Computed values

At the r2SCAN+U level, Mg1 O6 W2 (space group Pbcn, No. 60) shows a rigidity modulus of 82 GPa and a tensile modulus of 213 GPa.